Calculated properties

r2SCAN with half a core hole predicts that an O atom (neighbours Zn at 1.84 Å (which has 4 O), Ga at 1.91 Å (5 O), In at 2.15 Å (6 O)) in glassy InGaZnO4 (undefected host, quenched structure no. 1, broadening width 1 eV, energies corrected to reproduce the experimental peak in ZnO) (remark: not checked against measurements; a learned potential made the glass) has an O K-edge XANES peak height (absolute cross section, peak 1 of 3) of 0.84 Mb, a σ_abs at O K-edge peak 2 of 3 of 0.91 Mb and an O K-edge NEXAFS cross section at the 3rd of 3 maxima of 1.03 Mb.